First-principles data

We ran SevenNet-l3i5 (machine-learned potential) on Ta5HfN6 (P-62m) and found that its volume is 12 Å³/atom. We ran DFT-r2SCAN on rhombohedral BaTiO3 (R3m) and found that its formation energy is -3.4 eV/atom. In the lab, BaTiO3 (P4mm) shows a formation enthalpy of -394.8 kcal/mol. We ran PBE0@PBE on TlCdLaMoO6 (F-43m, cubic) and found that its theoretical band gap is 4.2 eV. When Ga6PN5 (P31m, trigonal) is calculated with DFT-PBE, the hole mass (harmonic mean over directions) is 0.405 m_e.